Simulation summary

Si₆C₄SnGe (space group P1), under biaxial strain of +0.5% in the (001) plane | r²SCAN | largest Sn–ligand distance in the first coordination shell: 2.530 Å | relative change in the (001) interplanar spacing: -0.319 %